When oxygen vacancy near the interface of silicon (110) with SiO₂ (5.0 Å into the amorphous SiO2 from interface 1, total charge 0, reaction: Si-Si + H2 → Si-H + H-Si) is calculated with r2SCAN + harmonic transition-state theory (remark: one path at one site in one model; only H's modes are counted; no tunnelling; not checked against measurements), the ratio of forward rate constants for H and D, k_f(H)/k_f(D), at 125 °C is 1.8, the ratio of forward rate constants for H and D, k_f(H)/k_f(D), at 400 °C is 1.9, the k_r,H/k_r,D at 125 °C is 2.8 and the k_r,H/k_r,D at 400 °C is 1.9.

When Si dangling bond back-bonded to one Ge, one O and one Si near the interface of HfO₂/SiO₂ on Si₀.₇₅Ge₀.₂₅(001) pseudomorphically strained to Si (0.6 Å into the Si0.75Ge0.25 from interface 1, the upper (001) face of Si0.75Ge0.25 against SiO2, total charge -1, reaction: Si-H + H in a bond of the channel → bare Si + H2) is calculated with r2SCAN + harmonic transition-state theory (remark: one path at one site in one model; the bonds that change differ from those named; only one step of a longer route, starting from an intermediate; only H's modes are counted, with one too many at the saddle; no tunnelling; the same calculation in HSE06 missed its lab check), the ratio of forward rate constants for H and D, k_f(H)/k_f(D), at 125 °C is 2.5, the ratio of forward rate constants for H and D, k_f(H)/k_f(D), at 400 °C is 1.5, the k_r,H/k_r,D at 125 °C is 2.9 and the k_r,H/k_r,D at 400 °C is 1.9.

When an N dangling bond (backed by two Si) near the interface of Si₃N₄ on Si(001) (1.6 Å into the amorphous Si3N4 from interface 1, total charge +1, reaction: N-H → bare N + H in a nearby bond) is calculated with r2SCAN + harmonic transition-state theory (remark: one path at one site in one model; the bonds that change differ from those named; a carrier stays in the bands, so the reacting atoms have another charge; only H's modes are counted; no tunnelling; not checked against measurements), the ratio of forward rate constants for H and D, k_f(H)/k_f(D), at 125 °C is 5.8 and the ratio of forward rate constants for H and D, k_f(H)/k_f(D), at 400 °C is 2.9.

We ran r2SCAN + harmonic transition-state theory on a C₃≡Si• defect near the nitrided SiO₂/4H-SiC interface on the (0001) and (000-1) faces (0.7 Å into the 4H-SiC from interface 1, the Si face, (0001), of 4H-SiC against nitrided SiO2, total charge 0, reaction: Si-H + HCl → Si-Cl + H2) (remark: one path at one site in one model; only H's modes are counted; no tunnelling; not checked against measurements) and found that its ratio of forward rate constants for H and D, k_f(H)/k_f(D), at 125 °C is 2.7 and its ratio of forward rate constants for H and D, k_f(H)/k_f(D), at 400 °C is 2.0.

When a Si dangling bond (backed by one Ge, one O and one Si) near the interface of HfO2/SiO2 on Si0.5Ge0.5(001) strained to Si (0.7 Å into the Si0.5Ge0.5 from interface 1, the upper (001) face of Si0.5Ge0.5 against SiO2, total charge 0, reaction: Si-H → H in one of that atom's back bonds) is calculated with r2SCAN + harmonic transition-state theory (remark: one path at one site in one model; only H's modes are counted, with one too many at the saddle; no tunnelling; the same calculation in HSE06 missed its lab check), the ratio of forward rate constants for H and D, k_f(H)/k_f(D), at 125 °C is 1.3 and the ratio of forward rate constants for H and D, k_f(H)/k_f(D), at 400 °C is 1.1.

We ran r2SCAN + harmonic transition-state theory on a single O vacancy near where noncrystalline Al₂O₃ meets the (112̄0) face of ZnO (5.5 Å into the ZnO from interface 1, total charge 0, reaction: the O vacancy + H2 → 2 H on its cations) (remark: one path at one site in one model; only H's modes are counted; no tunnelling; not checked against measurements) and found that its ratio of forward rate constants for H and D, k_f(H)/k_f(D), at 125 °C is 3.9, its ratio of forward rate constants for H and D, k_f(H)/k_f(D), at 400 °C is 2.5, its k_r,H/k_r,D at 125 °C is 2.2 and its k_r,H/k_r,D at 400 °C is 1.7.

We ran r2SCAN + harmonic transition-state theory on a regular Al-O bond near the interface of Al2O3 on GaN(0001) (1.1 Å into the amorphous Al2O3 from interface 2, the N face, (000-1), of GaN against Al2O3, total charge 0, reaction: Al-O + H2 → Al-H + H-O) (remark: one path at one site in one model; only H's modes are counted, with one too many at the saddle; no tunnelling; not checked against measurements) and found that its ratio of forward rate constants for H and D, k_f(H)/k_f(D), at 125 °C is 0.8, its ratio of forward rate constants for H and D, k_f(H)/k_f(D), at 400 °C is 1.0, its k_r,H/k_r,D at 125 °C is 1.2 and its k_r,H/k_r,D at 400 °C is 1.1.

When an O vacancy close to the o-HfO₂(100)/a-SiO₂ heterointerface (1.8 Å into the orthorhombic HfO2 from interface 1, total charge 0, reaction: the O vacancy + H2 → 2 H on its cations) is calculated with r2SCAN + harmonic transition-state theory (remark: one path at one site in one model; an end point may not be fully relaxed; more than one step, with one saddle converged; only H's modes are counted; no tunnelling; not checked against measurements), the ratio of forward rate constants for H and D, k_f(H)/k_f(D), at 125 °C is 2.3 and the ratio of forward rate constants for H and D, k_f(H)/k_f(D), at 400 °C is 2.2.

We ran r2SCAN + harmonic transition-state theory on an O vacancy near the interface of Al-doped HfO2/SiO2 on Si(001) (2.3 Å into the amorphous SiO2 from interface 2, the first interface of SiO2 with HfO2, total charge 0, reaction: Si-Si + H2 → Si-H + H-Si) (remark: one path at one site in one model; only H's modes are counted; no tunnelling; not checked against measurements) and found that its ratio of forward rate constants for H and D, k_f(H)/k_f(D), at 125 °C is 1.8, its ratio of forward rate constants for H and D, k_f(H)/k_f(D), at 400 °C is 1.9, its k_r,H/k_r,D at 125 °C is 2.7 and its k_r,H/k_r,D at 400 °C is 1.9.

When a regular Si-Si bond near the interface of Si4O5N2 on Si(001) (1.0 Å into the Si from interface 1, total charge 0, reaction: Si-Si + H2S → Si-SH + H-Si) is calculated with r2SCAN + harmonic transition-state theory (remark: one path at one site in one model; only H's modes are counted; no tunnelling; not checked against measurements), the ratio of forward rate constants for H and D, k_f(H)/k_f(D), at 125 °C is 2.7, the ratio of forward rate constants for H and D, k_f(H)/k_f(D), at 400 °C is 2.0, the k_r,H/k_r,D at 125 °C is 1.9 and the k_r,H/k_r,D at 400 °C is 1.6.

When a Ge-centred dangling bond with Si₂Ge back-bonds near the SiO₂/Si₀.₇₅Ge₀.₂₅(001) interface with Si₀.₇₅Ge₀.₂₅ at its own relaxed lattice constant (1.4 Å into the Si0.75Ge0.25 from interface 1, total charge 0, reaction: Ge• + HF → Ge-F + H) is calculated with r2SCAN + harmonic transition-state theory (remark: one path at one site in one model; the released atom ends up bonded, not free; only H's modes are counted; no tunnelling; not checked against measurements), the ratio of forward rate constants for H and D, k_f(H)/k_f(D), at 125 °C is 5.4, the ratio of forward rate constants for H and D, k_f(H)/k_f(D), at 400 °C is 2.7, the k_r,H/k_r,D at 125 °C is 2.6 and the k_r,H/k_r,D at 400 °C is 1.8.

We ran r2SCAN + harmonic transition-state theory on a dangling bond on an N atom bonded to two Ga and one Al, near Si₃N₄/polar-Al₀.₂₅Ga₀.₇₅N interfaces (1.0 Å into the Al0.25Ga0.75N from interface 2, the N face, (000-1), of Al0.25Ga0.75N against Si3N4, total charge 0, reaction: N-H → bare N + H on a nearby anion) (remark: one path at one site in one model; the bonds that change differ from those named; only H's modes are counted; no tunnelling; not checked against measurements) and found that its ratio of forward rate constants for H and D, k_f(H)/k_f(D), at 125 °C is 3.6, its ratio of forward rate constants for H and D, k_f(H)/k_f(D), at 400 °C is 2.3, its k_r,H/k_r,D at 125 °C is 4.1 and its k_r,H/k_r,D at 400 °C is 2.5.

We ran r2SCAN + harmonic transition-state theory on a threefold-coordinated Ge atom with one dangling bond and three Ge neighbours, near the interface between HfO₂ and Ge(001) (0.7 Å into the Ge from interface 2, the lower (001) face of Ge against HfO2, total charge 0, reaction: Ge-H → bare Ge + H in a nearby bond) (remark: one path at one site in one model; only H's modes are counted; no tunnelling; not checked against measurements) and found that its ratio of forward rate constants for H and D, k_f(H)/k_f(D), at 125 °C is 1.8, its ratio of forward rate constants for H and D, k_f(H)/k_f(D), at 400 °C is 1.6, its k_r,H/k_r,D at 125 °C is 1.8 and its k_r,H/k_r,D at 400 °C is 1.6.